Calculated properties

gas-phase dissociative ionization e⁻ + BCl2(SMe) → BCl(SMe) + Cl⁺ + 2 e⁻ | B2GP-PLYP-D3(BJ)//ωB97X-D3(BJ) (remark: not checked against measurements) | Eth (thermochemical, 0 K) 17.88 eV
ion-pair production in the gas phase (e + TiFCl3 → TiFCl2⁺ + Cl⁻ + e) | ωB97M-V//ωB97X-D3(BJ) (remark: not checked against measurements) | Eth (thermochemical, 0 K) 9.38 eV
the gas-phase dissociative ionization e⁻ + BH3(NCMe) → BH2(NCMe) + H⁺ + 2 e⁻, NCMe: acetonitrile | PBE0-D3(BJ)//ωB97X-D3(BJ) (remark: not checked against measurements) | Eth (thermochemical, 0 K) 16.64 eV
the gas-phase dissociative ionization e⁻ + B(vinyl)3 → B(vinyl)2⁺ + C2H3 + 2 e⁻ | CCSD(T)//ωB97X-D3(BJ) (remark: not checked against measurements) | Eth (thermochemical, 0 K) 10.94 eV